First-principles data

We ran DFT-PBEsol on TiSi2 (titanium silicide) (Cmcm) (C49 structure, axes a < c < b, in shear on (010) along [001], other stresses relaxed) (remark: the same calculation in r2SCAN missed its lab check) and found that its ideal shear strength (ISS) taken as the first peak in true stress is 16.8 GPa.
We ran DFT-PBEsol on CaO (calcium oxide) (Fm-3m) (in shear on (110) along [1-10], other stresses relaxed) (remark: the same calculation in r2SCAN missed its lab check; in r2SCAN an instability sets in before the peak) and found that its ideal shear strength (ISS) taken as the first peak in true stress is 11.9 GPa.
When NiGe (nickel germanide) (Pnma) (MnP-type structure, axes b < a < c, in shear on (010) along [001], other stresses relaxed) is calculated with DFT-PBEsol (remark: the same calculation in r2SCAN missed its lab check), the ideal shear strength (ISS) taken as the first peak in true stress is 5.72 GPa.
We ran rev-vdW-DF2 on Sb2Te3 (R-3m) (tetradymite structure, in shear on (0001) along [1-100], other stresses relaxed) (remark: the same calculation in r2SCAN+rVV10 missed its lab check) and found that its ideal shear strength (ISS) taken as the first peak in true stress is 0.62 GPa.
We ran DFT-PBEsol on HfN (Fm-3m) (in shear on (111) along [11-2], other stresses relaxed) (remark: the same calculation in r2SCAN missed its lab check; in r2SCAN an instability sets in before the peak) and found that its ideal shear strength (ISS) taken as the first peak in true stress is 45.3 GPa.